Simulation summary

r2SCAN predicts that a bromine atom occupying a selenium lattice site (BrSe) (3-fold site) in LaZr$_{4}$Se$_{8}$ (R$\bar{3}$m) (substitution level 1/16) has a unit-cell parameter a of 7.589 Å, a unit cell dimension c of 21.24 Å, an average nearest-neighbor distance at the 3-coordinate dopant site of 2.838 Å and a ΔV/V (per-atom volumes) of -0.111 %. GFN1-xTB (tight binding) predicts that Ge5C3 (I-42m) has a directionally averaged hole effective mass (harmonic mean) of 0.262 m_e, a Hill-averaged shear modulus G$_{H}$ of 72.76 GPa, an E$_{VRH}$ of 182.2 GPa, a single-crystal elastic constant C11 of 197.6 GPa, a single-crystal elastic constant C12 of 84.37 GPa and a single-crystal elastic constant C13 of 85.36 GPa. optB88-vdW gives Hf$_{6}$Al$_{2}$N (Fm$\bar{3}$m) a D(E) averaged from about 0.4 eV below to about 0.4 eV above E$_{F}$ of 0.747 states/eV per atom. r2SCAN gives a (010)-oriented Mg$_{8}$Ag$_{2}$In surface (Imm2) (14.2 Å thick) an average nearest-neighbor distance ⟨d$_{NN}$⟩ of 2.839 Å, a film thickness (nucleus to nucleus) of 12.86 Å and a minimum interatomic distance of 2.748 Å. PBEsol gives a germanium atom occupying a silicon lattice site (GeSi) (6-fold site) in Ti$_{2}$MoC$_{2}$Si (P3m1) (substitution level 1/8) (remark: doubtful: the cells may differ in a second way, such as a distortion that only some of them made, so their differences needn't come from the stated change) a substitutional energy of 0.1 eV. r²SCAN+D3(BJ) gives BiAs$_{3}$S$_{6}$ (P2$_{1}$/m) a unit-cell parameter a of 11.28 Å, a length of lattice vector b of 3.681 Å and a unit cell dimension c of 11.50 Å. SevenNet-l3i5 (machine-learned potential) gives a (11$\bar{2}$0)-oriented BaGdO$_{2}$ surface (R$\bar{3}$m) (3.5 Å thick) a surface energy per unit area of 0.3 J m-2. SG4 gives Hf$_{5}$TaRu$_{6}$ (Immm) a D(E) averaged from about 0.4 eV below to about 0.4 eV above E$_{F}$ of 0.492 states/eV per atom.